{"compound": "CaPt3O6", "space_group": "Cmmm", "method": "derived from HSE06, and from the study of doping limits (r2SCAN, against HSE06's band edges)", "Fermi energy range ΔE_F between the two doping limits [eV]": 2.36}
{"compound": "yttrium diselenide", "space_group": "C2/m", "method": "HSE06 hybrid DFT", "calculated minimum vertical gap between the valence and conduction bands [eV]": 2.41}
{"compound": "Ge1 Hf2 Mn3", "space_group": "P63/mmc", "system": "double counting: fixed, kelvin: 600", "method": "r2SCAN+DMFT at 600 K with a fixed double counting, paramagnetic", "DMFT spectral gap in the paramagnetic state [eV]": 0.0}
{"compound": "half-Heusler NbCoSb(110) slab", "method": "r2SCAN+rVV10", "electron work function [eV]": 4.38}